First-principles data

[r2SCAN] Nb5Rh [P2/m]: average volume per atom = 17.2 Å³/atom